Task: estimate the PBEsol result for Au4Si (I-42m, tetragonal).
Answer: average DOS within approximately ±0.2 eV of the Fermi level 0.127 states/eV per atom, intraband plasma frequency ωp (isotropic average) 3.795 eV, Drude ħω_p (ab-plane component) 3.559 eV, unscreened plasma frequency along c 4.227 eV, direction-averaged ρλ 31.08 10⁻¹⁶ Ω m² and basal-plane ρλ 33.42 10⁻¹⁶ Ω m²